the Ba-Rh-Cu compound Ba$_{2}$RhCu (space group P6$_{3}$/mmc) was studied in G₀W₀@r²SCAN, where its lifetime of electrons at 2 eV by G0W0 equals 3.32 fs, its inelastic mean free path of electrons at 2 eV by G0W0 equals 1.0 nm, its inelastic mean free path of electrons at 5 eV by G0W0 equals 0.4 nm, its lifetime of holes at 2 eV by G0W0 equals 3.2 fs and its inelastic mean free path of holes at 2 eV by G0W0 equals 0.4 nm.

the Ti-Nb compound Ti$_{3}$Nb (space group Pmmn) was studied in G₀W₀@r²SCAN, where its lifetime of electrons at 2 eV by G0W0 equals 3.18 fs, its inelastic mean free path of electrons at 2 eV by G0W0 equals 1.0 nm, its inelastic mean free path of electrons at 5 eV by G0W0 equals 0.4 nm, its lifetime of holes at 2 eV by G0W0 equals 2.8 fs and its inelastic mean free path of holes at 2 eV by G0W0 equals 0.6 nm.

Within G₀W₀@r²SCAN, the Ba-Sn compound Ba$_{3}$Sn$_{2}$ (space group I4/mmm) is found to have a lifetime of electrons at 2 eV by G0W0 of 4.2 fs, an inelastic mean free path of electrons at 2 eV by G0W0 of 1.4 nm, an inelastic mean free path of electrons at 5 eV by G0W0 of 0.6 nm, a lifetime of holes at 2 eV by G0W0 of 2.2 fs and an inelastic mean free path of holes at 2 eV by G0W0 of 0.8 nm.

Within G₀W₀@r²SCAN, hafnium nitride (Hf$_{4}$N$_{3}$) (space group C2/m) (start: r²SCAN) is found to have a lifetime of electrons at 2 eV by G0W0 of 7.3 fs, an inelastic mean free path of electrons at 2 eV by G0W0 of 3.09 nm, a lifetime of holes at 2 eV by G0W0 of 5.1 fs, an inelastic mean free path of holes at 2 eV by G0W0 of 1.9 nm and an inelastic mean free path of electrons at 5 eV by G0W0 of 0.8 nm.

Within G₀W₀@r²SCAN, barium osmium silicide (BaOsSi) (space group P4/nmm) is found to have a lifetime of electrons at 2 eV by G0W0 of 3.6 fs, an inelastic mean free path of electrons at 2 eV by G0W0 of 1.4 nm, an inelastic mean free path of electrons at 5 eV by G0W0 of 0.7 nm, a lifetime of holes at 2 eV by G0W0 of 3.3 fs and an inelastic mean free path of holes at 2 eV by G0W0 of 1.02 nm.

Sc$_{2}$CSb (space group P6$_{3}$/mmc) was studied in G₀W₀@r²SCAN, where its lifetime of electrons at 2 eV by G0W0 equals 7.1 fs, its inelastic mean free path of electrons at 2 eV by G0W0 equals 2.0 nm, its inelastic mean free path of electrons at 5 eV by G0W0 equals 0.4 nm, its lifetime of holes at 2 eV by G0W0 equals 15.7 fs and its inelastic mean free path of holes at 2 eV by G0W0 equals 3.9 nm.

zirconium germanide (ZrGe$_{2}$) (space group Cmcm) was studied in G₀W₀@r²SCAN, where its lifetime of electrons at 2 eV by G0W0 equals 12.7 fs, its inelastic mean free path of electrons at 2 eV by G0W0 equals 6.1 nm, its inelastic mean free path of electrons at 5 eV by G0W0 equals 1.1 nm, its lifetime of holes at 2 eV by G0W0 equals 17.8 fs and its inelastic mean free path of holes at 2 eV by G0W0 equals 9.3 nm.

Within G₀W₀@r²SCAN, calcium tin antimonide (CaSn$_{2}$Sb$_{2}$) (space group R$\bar{3}$m) (start: r²SCAN) is found to have a lifetime of electrons at 2 eV by G0W0 of 18.5 fs, an inelastic mean free path of electrons at 2 eV by G0W0 of 8.6 nm, a lifetime of holes at 2 eV by G0W0 of 23.2 fs, an inelastic mean free path of holes at 2 eV by G0W0 of 11.4 nm and an inelastic mean free path of electrons at 5 eV by G0W0 of 1.4 nm.

Within G₀W₀@r²SCAN, Hf$_{2}$CP (space group P6$_{3}$/mmc) is found to have a lifetime of electrons at 2 eV by G0W0 of 10.9 fs, an inelastic mean free path of electrons at 2 eV by G0W0 of 7.1 nm, an inelastic mean free path of electrons at 5 eV by G0W0 of 1.2 nm, a lifetime of holes at 2 eV by G0W0 of 13.6 fs and an inelastic mean free path of holes at 2 eV by G0W0 of 7.2 nm.

the Mg-Ru-Sn compound Mg$_{2}$RuSn (space group P6$_{3}$/mmc) was studied in G₀W₀@r²SCAN, where its lifetime of electrons at 2 eV by G0W0 equals 5.5 fs, its inelastic mean free path of electrons at 2 eV by G0W0 equals 3.0 nm, its inelastic mean free path of electrons at 5 eV by G0W0 equals 1.4 nm, its lifetime of holes at 2 eV by G0W0 equals 2.6 fs and its inelastic mean free path of holes at 2 eV by G0W0 equals 0.6 nm.

Y5TeSe4 (space group C2/m) was studied in G₀W₀@r²SCAN, where its lifetime of electrons at 2 eV by G0W0 equals 4.2 fs, its inelastic mean free path of electrons at 2 eV by G0W0 equals 1.7 nm, its inelastic mean free path of electrons at 5 eV by G0W0 equals 0.6 nm, its lifetime of holes at 2 eV by G0W0 equals 2.5 fs and its inelastic mean free path of holes at 2 eV by G0W0 equals 1.04 nm.

the Mo-Ru compound MoRu$_{3}$ (space group P6$_{3}$/mmc) was studied in G₀W₀@r²SCAN, where its lifetime of electrons at 2 eV by G0W0 equals 8.6 fs, its inelastic mean free path of electrons at 2 eV by G0W0 equals 2.9 nm, its inelastic mean free path of electrons at 5 eV by G0W0 equals 1.7 nm, its lifetime of holes at 2 eV by G0W0 equals 5.6 fs and its inelastic mean free path of holes at 2 eV by G0W0 equals 1.7 nm.

the Hf-Os-Al compound Hf$_{4}$Os$_{5}$Al (space group P4/mmm) was studied in G₀W₀@r²SCAN, where its lifetime of electrons at 2 eV by G0W0 equals 25.0 fs, its inelastic mean free path of electrons at 2 eV by G0W0 equals 9.8 nm, its inelastic mean free path of electrons at 5 eV by G0W0 equals 2.09 nm, its lifetime of holes at 2 eV by G0W0 equals 11.2 fs and its inelastic mean free path of holes at 2 eV by G0W0 equals 3.6 nm.

L12 ScPt$_{3}$ was studied in G₀W₀@r²SCAN, where its lifetime of electrons at 2 eV by G0W0 equals 15.2 fs, its inelastic mean free path of electrons at 2 eV by G0W0 equals 2.7 nm, its inelastic mean free path of electrons at 5 eV by G0W0 equals 1.2 nm, its lifetime of holes at 2 eV by G0W0 equals 6.0 fs and its inelastic mean free path of holes at 2 eV by G0W0 equals 2.1 nm.

Pd2In3 (space group P-3m1) was studied in G₀W₀@r²SCAN, where its lifetime of electrons at 2 eV by G0W0 equals 13.0 fs, its inelastic mean free path of electrons at 2 eV by G0W0 equals 11.7 nm, its inelastic mean free path of electrons at 5 eV by G0W0 equals 3.8 nm, its lifetime of holes at 2 eV by G0W0 equals 13.2 fs and its inelastic mean free path of holes at 2 eV by G0W0 equals 6.2 nm.

Within G₀W₀@r²SCAN, InSb2Te4 (space group R-3m) is found to have a lifetime of electrons at 2 eV by G0W0 of 9.7 fs, an inelastic mean free path of electrons at 2 eV by G0W0 of 6.3 nm, an inelastic mean free path of electrons at 5 eV by G0W0 of 1.68 nm, a lifetime of holes at 2 eV by G0W0 of 8.5 fs and an inelastic mean free path of holes at 2 eV by G0W0 of 4.7 nm.

Within G₀W₀@r²SCAN, the Y-Ir-In compound Y$_{2}$Ir$_{2}$In (space group P4/mbm) (start: r²SCAN) is found to have a lifetime of electrons at 2 eV by G0W0 of 5.8 fs, an inelastic mean free path of electrons at 2 eV by G0W0 of 2.8 nm, a lifetime of holes at 2 eV by G0W0 of 5.3 fs, an inelastic mean free path of holes at 2 eV by G0W0 of 1.1 nm and an inelastic mean free path of electrons at 5 eV by G0W0 of 0.6 nm.

Within G₀W₀@r²SCAN, L12 NbAl$_{3}$ is found to have a lifetime of electrons at 2 eV by G0W0 of 6.0 fs, an inelastic mean free path of electrons at 2 eV by G0W0 of 4.6 nm, an inelastic mean free path of electrons at 5 eV by G0W0 of 1.5 nm, a lifetime of holes at 2 eV by G0W0 of 6.5 fs and an inelastic mean free path of holes at 2 eV by G0W0 of 4.0 nm.

Within G₀W₀@r²SCAN, magnesium copper germanide (Mg$_{2}$Cu$_{3}$Ge) (space group P6$_{3}$/mmc) is found to have a lifetime of electrons at 2 eV by G0W0 of 13.9 fs, an inelastic mean free path of electrons at 2 eV by G0W0 of 9.4 nm, an inelastic mean free path of electrons at 5 eV by G0W0 of 2.5 nm, a lifetime of holes at 2 eV by G0W0 of 12.8 fs and an inelastic mean free path of holes at 2 eV by G0W0 of 4.7 nm.

Within G₀W₀@r²SCAN, the Sc-Co-Ga compound Sc$_{2}$CoGa$_{8}$ (space group P4/mmm) is found to have a lifetime of electrons at 2 eV by G0W0 of 12.1 fs, an inelastic mean free path of electrons at 2 eV by G0W0 of 4.4 nm, an inelastic mean free path of electrons at 5 eV by G0W0 of 1.0 nm, a lifetime of holes at 2 eV by G0W0 of 6.7 fs and an inelastic mean free path of holes at 2 eV by G0W0 of 2.5 nm.

ScRu2P2 (space group I4/mmm) was studied in G₀W₀@r²SCAN, where its lifetime of electrons at 2 eV by G0W0 equals 6.8 fs, its inelastic mean free path of electrons at 2 eV by G0W0 equals 1.6 nm, its inelastic mean free path of electrons at 5 eV by G0W0 equals 0.9 nm, its lifetime of holes at 2 eV by G0W0 equals 8.6 fs and its inelastic mean free path of holes at 2 eV by G0W0 equals 2.9 nm.

Within G₀W₀@r²SCAN, D022 HfGa3 (space group I4/mmm) is found to have a lifetime of electrons at 2 eV by G0W0 of 18.4 fs, an inelastic mean free path of electrons at 2 eV by G0W0 of 12.4 nm, an inelastic mean free path of electrons at 5 eV by G0W0 of 1.9 nm, a lifetime of holes at 2 eV by G0W0 of 9.8 fs and an inelastic mean free path of holes at 2 eV by G0W0 of 7.1 nm.

Within G₀W₀@r²SCAN, the Ca-Ag-Al compound CaAg$_{2}$Al (space group Pnma) is found to have a lifetime of electrons at 2 eV by G0W0 of 6.7 fs, an inelastic mean free path of electrons at 2 eV by G0W0 of 2.6 nm, an inelastic mean free path of electrons at 5 eV by G0W0 of 0.4 nm, a lifetime of holes at 2 eV by G0W0 of 4.3 fs and an inelastic mean free path of holes at 2 eV by G0W0 of 2.9 nm.

thiospinel CuTi$_{2}$S$_{4}$ (space group Fd$\bar{3}$m) was studied in G₀W₀@r²SCAN, where its lifetime of electrons at 2 eV by G0W0 equals 2.0 fs, its inelastic mean free path of electrons at 2 eV by G0W0 equals 0.4 nm, its inelastic mean free path of electrons at 5 eV by G0W0 equals 1.45 nm, its lifetime of holes at 2 eV by G0W0 equals 7.0 fs and its inelastic mean free path of holes at 2 eV by G0W0 equals 1.1 nm.